DFT results

bixbyite Dy2O3, interstitial Cl atom (Cl_i) by DFT (r2SCAN) (remark: the guest may have taken a host atom's site) => closest chlorine–dysprosium distance, charge state 0 2.46 Å